Simulation summary

Ca2LaSi4 (Immm)
functional: r²SCAN
volumetric mass density: 3.47 g cm⁻³
energy relative to competing phases: 3 meV per atom
cohesion energy: 4.47 eV per atom
N(E$_F$): 0.41 per eV per atom